At the DFT (PBEsol) level, ordered Sc0.5Ga0.5N (space group C2/m) shows a formation energy per atom of -1.1 eV atom⁻¹.